Simulation summary

fluorinated monoclinic HfO2(001) surface with 7.6 bridging F atoms per nm², surface Hf atom (bonded to 4 O and 2 F, and to Cl of the adsorbate; 1.0 Å below the adsorbate-free surface's top heavy atom) beside intact adsorbed BCl3, adsorbed at a surface density of 0.95 × 10¹⁴ per cm² | HSE06 ΔSCF on r2SCAN+rVV10 geometries (remark: its lab check passed, but had no case like this; one of several forms of this termination; the surface is metastable, as it has a lower form; partly dissociated, with a bond stretched by over 18%; less sure for a transition metal in a compound) | Hf 4f7/2 binding energy shift relative to the substrate peak: 0.55 eV